DFT results

crystal & space group & case & theory & result \\
\hline
YCr2SiC & Cmcm & (112) surface, ending in Cr over Si & r2SCAN & outer atoms move out from slab middle (Cr) -0.09 Å \\
rhombohedral Bi$_6$ZrO$_{12}$ & R-3, No. 148 & (01-12) slab, Bi-terminated, with 2 O beneath & r2SCAN & outer atoms move out from slab middle (Bi) -0.19 Å \\
orthorhombic LaNiGa$_2$ & Cmmm, No. 65 & (001) slab, terminated by a half-occupied layer of La$_2$Ga, with Ni$_2$Ga$_3$ beneath & r2SCAN & outer atoms move out from slab middle (La) -0.15 Å; outer atoms move out from slab middle (Ga) 0.04 Å \\
rhombohedral Ca$_2$RhZn$_3$ & R-3m, No. 166 & (10-11) slab, terminated by a half-occupied layer of Zn, with Ca beneath & r2SCAN & outer atoms move out from slab middle (Zn) -0.31 Å \\
orthorhombic PdO$_2$ & Pnnm, No. 58 & (100) slab, O-terminated, with Pd beneath & r2SCAN & outer atoms move out from slab middle (O) 0.24 Å \\
tetragonal AgCu$_2$TaS$_4$ & P-42m, No. 111 & (100) slab, terminated by a half-occupied layer of Cu, with 2 S beneath & r2SCAN & outer atoms move out from slab middle (Cu) -0.28 Å \\
LiLa2SbO6 & P21/c & (010) surface, ending in O over O and La & r2SCAN & outer atoms move out from slab middle (O) -0.26 Å \\
Mn2GeS4 & Pnma & (110) surface, ending in half a plane of Mn over 2 S, GeS2, Mn, half a plane of Mn and Mn & r2SCAN & outer atoms move out from slab middle (Mn) -0.47 Å \\
Ca3MoO6 & R-3 & (01-12) surface, ending in CaO2 over Ca & r2SCAN & outer atoms move out from slab middle (O) -0.04 Å; outer atoms move out from slab middle (Ca) -0.32 Å \\
orthorhombic NiPt$_3$ & Cmmm, No. 65 & (001) slab, terminated by a half-occupied layer of NiPt, with 2 Pt beneath & r2SCAN & outer atoms move out from slab middle (Ni) -0.34 Å; outer atoms move out from slab middle (Pt) -0.16 Å \\
monoclinic AsSe$_2$ & C2/m, No. 12 & (310) slab, Se-terminated, with Se and As beneath & r2SCAN+rVV10 & outer atoms move out from slab middle (Se) 0.03 Å \\
trigonal SrZn$_2$As$_2$ & P-3m1, No. 164 & (10-12) slab, As-terminated, with Zn beneath & r2SCAN & outer atoms move out from slab middle (As) 0.03 Å \\
monoclinic Ni$_2$V$_2$O$_7$ & P2$_1$/c, No. 14 & (100) slab, O-terminated, with O beneath & r2SCAN+U & outer atoms move out from slab middle (O) 0.02 Å \\
triclinic Ga$_3$AlO$_6$ & P-1, No. 2 & (001) slab, terminated by 2 O, with GaAl beneath & r2SCAN & outer atoms move out from slab middle (O) -0.14 Å \\
monoclinic Sr$_2$YOsO$_6$ & P2$_1$/c, No. 14 & (010) slab, O-terminated, with O and Sr beneath & r2SCAN & outer atoms move out from slab middle (O) -0.35 Å \\
trigonal Mo$_2$C & P-31m, No. 162 & (10-10) slab, terminated by a half-occupied layer of Mo$_2$C, with Mo$_2$C beneath & r2SCAN & outer atoms move out from slab middle (C) 0.00 Å; outer atoms move out from slab middle (Mo) -0.25 Å \\